Calculated properties

| crystal | symmetry | system | method | resistivity times mean free path, ρλ (in the basal plane) [10⁻¹⁶ Ω m²] | resistivity times mean free path, ρλ (along c) [10⁻¹⁶ Ω m²] |
|---|---|---|---|---|---|
| In<sub>2</sub>AuNb | P4/mmm | on the lattice of NbCuIn2 | GGA-PBEsol | 19.94 | 18.59 |